Computed values

Task: estimate the LAK on r2SCAN geometries result for an O atom (bonded to 3 Ga; to 2 Ga and 1 Zn without the defect; 3.79 Å from the defect) at an O vacancy holding two H (charge 0; as two H on metals; the missing O was bonded to 1 In and 2 Ga; nearest metals In at 1.9 Å, Ga at 2.0 Å, Ga at 2.5 Å, Ga at 3.2 Å and Ga at 3.6 Å) in amorphous phase of In-Ga-Zn-O with 2:3:1 cation stoichiometry (remark: such values missed their lab check; a learned potential made the glass; includes a lasting rearrangement of the glass; the sign means little, as η is near 1).
Answer: C_Q(¹⁷O) -3.61 MHz

Task: estimate the HSE06 result for a nitrogen–tantalum defect pair (N$_{\mathrm{O}}$–Ta$_{\mathrm{Hf}}$) in o-HfO$_{2}$ in Pca2$_{1}$ (charge +1, spin 1/2, on the O site with 3 Hf at a mean 2.10 Å, about C1 symmetry, nucleus: Hf with 6 O at 2.03 to 2.24 Å and 1 N at 2.25 Å, 2.25 Å from the atom with the most spin) (remark: the electron may be partly the host's own).
Answer: N↑ − N↓ in the atom's Voronoi cell -0.006 electrons and integrated d spin density inside the atomic PAW sphere -0.007 electrons

Q: What does rev-vdW-DF2 give for the reaction SiCl4* → SiCl3* + Cl* on Si-terminated PtSi(011) (axes b < a < c) precovered with 5.1 Cl per nm² (1.58 nm² cell) (remark: this method missed its lab check on clean surfaces' barriers; the surface itself rearranges; the layer rearranges into a higher form than its reference, and a lower one may exist; the barrier may be too high, as the path starts above the reactants' lowest state)?
A: The E$_{a}$,rev (from separately adsorbed products) is 0.70 eV.

Task: estimate the r2SCAN+rVV10 result for the band of the antisymmetric N-H stretch of weakly hydrogen-bonded NH2 bonded to Hf and Si (the lower in wavenumber of 2 such; one mode per cell) at the reacting site before the step N-HfCl(NH2)2* + NH3 → N-Hf(NH2)3* + HCl (earlier: HfCl4 binds at N-H and loses Cl as HCl, then NH3 replaces the grafted group's Cl with NH2, releasing HCl (twice)) on β-Si$_{3}$N$_{4}$(0001) (NH$_{2}$: 6.0 nm⁻², NH: 6.0 nm⁻²) (1.5 nm² cell).
Answer: mean bond length ⟨r⟩ of the stretching bonds 1.015 Å, bond-projected interatomic force constant in Cartesian coordinates 40.2 eV/Å² and length of the H···N hydrogen bond 2.27 Å

Q: What does PBEsol (partly with r2SCAN force constants) + T-matrix and Boltzmann transport give for Au on In's site in ZnInGaO4 in R3m (ordered model, neutral, 1e20 defects/cm³, averaged over directions) (remark: the same calculation in r2SCAN missed its lab check; the real, disordered material conducts heat much less well)?
A: The lattice thermal conductivity κ$_{L}$ at room temperature in the mass-only approximation for defect scattering is 20.5 W m⁻¹ K⁻¹ and the lattice thermal conductivity κ$_{L}$ at room temperature including only the force-constant perturbation of the defect is 20.5 W m⁻¹ K⁻¹.

Task: estimate the harmonic transition-state theory on r2SCAN+rVV10//rev-vdW-DF2 result for detachment of CH$_{2}$CHCH$_{2}$ from surface-bound Ni(CH$_{2}$CHCH$_{2}$), with both CH$_{2}$CHCH$_{2}$ and Ni staying adsorbed, on Ni(111) (remark: the same calculation in rev-vdW-DF2 missed its lab check on barriers).
Answer: log10(k$_{f}$/s⁻¹) at 200 °C 8.9, log10(k$_{f}$/s⁻¹) at 300 °C 9.4, log10(k$_{f}$/s⁻¹) at 400 °C 9.7 and 300 °C reverse rate constant per site at unit coverages, log10(k/s⁻¹) 9.2

Task: estimate the r2SCAN + T-matrix and Boltzmann transport result for a chromium-for-germanium substitution (Cr$_{\mathrm{Ge}}$) in zinc-blende GeSi (ordered model, charge -1, 3 unpaired electrons, no free-carrier scattering, 1e20 defects/cm³) (remark: this method missed its lab check on dopants that give free carriers; leaves out scattering by the defect's spin or reorientation; rough, as its electronic state depends on the k-points; the real, disordered material conducts heat much less well).
Answer: average inverse relaxation time for phonon-defect scattering at 0.5 THz 2.0 ns⁻¹, average inverse relaxation time for phonon-defect scattering at 1 THz 560 ns⁻¹, average inverse relaxation time for phonon-defect scattering at 1.5 THz 100 ns⁻¹, average inverse relaxation time for phonon-defect scattering at 2 THz 48 ns⁻¹, average inverse relaxation time for phonon-defect scattering at 3 THz 95 ns⁻¹ and average inverse relaxation time for phonon-defect scattering at 4 THz 75 ns⁻¹

Q: What does LAK on r2SCAN geometries give for a metal with a share of the trapped electrons at an O vacancy (charge 0) in amorphous phase of In-Ga-Zn-O with 1:1:2 cation stoichiometry (remark: such values missed their lab check, which had only other elements; a learned potential made the glass; some sites may ionize in a larger cell; some sites aren't minima in HSE06; some sites include a lasting rearrangement of the glass)?
A: The average absolute ¹¹⁵In quadrupole coupling constant C_Q over 17 sites occupied by In is 265 MHz, the min. absolute ¹¹⁵In QCC (C_Q, 17 In sites) is 94 MHz, the maximum magnitude of the ¹¹⁵In quadrupolar coupling constant C_Q over 17 In sites is 438 MHz, the site-to-site variation in the absolute ¹¹⁵In quadrupole coupling constant C_Q (1σ, 17 indium sites) is 103 MHz, the unsigned ¹¹⁵In QCC (C_Q), avg. of the 12 sites with In–O CN of 4 is 273 MHz and the unsigned ¹¹⁵In QCC (C_Q), avg. of the 3 sites with In–O CN of 5 is 179 MHz.

Q: What does r2SCAN give for a near-interface Si dangling bond with three Si back-bonds at Al$_{2}$O$_{3}$/Si(001) (0.9 Å into the Si from interface 1, the upper (001) face of Si against Al2O3, total charge -1, reaction: Si-H + H in a bond of the channel → bare Si + H2) (remark: one path at one site in one model; the bonds that change differ from those named; the same calculation in HSE06 missed its lab check)?
A: The ΔE‡ (forward) is 1.97 eV.

Task: estimate the r2SCAN+rVV10 result for the band of the Mo-Cl stretch of Cl bonded to Mo (mixed with the Ru-O stretch of O bonded to Mo and Ru; one mode per cell) at the reacting site before the step MoO2Cl* → MoO2* + Cl* (earlier: MoO2Cl2 dissociates at its bond to Cl) on bare Ru(0001) (1.0 nm² cell) (remark: not checked against measurements).
Answer: out-of-plane IR intensity per cell 15 km/mol

Task: estimate the r2SCAN result for interstitial Na in zinc-blende ZnSe in F-43m (in the lowest form on its migration path) (remark: not checked against measurements).
Answer: V$_{rel}$ (q = +1, E$_{F}$ = VBM) 17.4 Å³ and relaxation volume ΔV$_{rel}$ of the +1 charge state, Fermi energy at the conduction band edge 27.9 Å³

Task: estimate the r2SCAN result for a free-standing (111) slab, 0.49 nm thick, of Nb$_{3}$Al in Pm$\bar{3}$n (7 atomic layers, both faces Al-terminated, 300 K, current along [10-1], by projection on atomic spheres).
Answer: G$_{layer}$/G$_{total}$ (ballistic, layer 1 from the top, Al) 1.2 %, G$_{layer}$/G$_{total}$ (ballistic, layer 2 from the top, Nb) 31.0 %, G$_{layer}$/G$_{total}$ (ballistic, layer 3 from the top, Al) 0.6 %, G$_{layer}$/G$_{total}$ (ballistic, layer 4 from the top, Nb) 32.5 %, G$_{layer}$/G$_{total}$ (ballistic, layer 5 from the top, Al) 0.6 % and G$_{layer}$/G$_{total}$ (ballistic, layer 6 from the top, Nb) 32.9 %